DFT results

Zr2MnIn (P4/mmm), at 7.5 GPa | PBEsol+SOC | total magnetic moment per atom 0.69 μB/atom
RuCoCuAl (P4mm), +4.5% shear strain between [001] and [110] | PBEsol+DMFT | largest long-lived d-shell local moment in the paramagnetic state 0.490 μB | maximum equal-time d-shell moment 1.497 μB | mass enhancement m*/m 1.584
Si3C2Sn (P3m1), +1.5% biaxial strain in the (0001) plane, other dimensions held | DFT-LDA | density of electronic states g(E) within roughly 0.4 eV on either side of the Fermi level 0.119 states/eV per atom
LaGaBi2 (P6/mmm) | r²SCAN | theoretical electronic band gap 0.00 eV